{"compound": "PZT 50/50", "space_group": "No. 123", "system": "on the lattice of Ba2ZrTiO6", "method": "PBEsol", "mean nearest-neighbour distance [Å]": 2.159, "mean bond length between the Pb site and its 12 nearest neighbours [Å]": 2.887}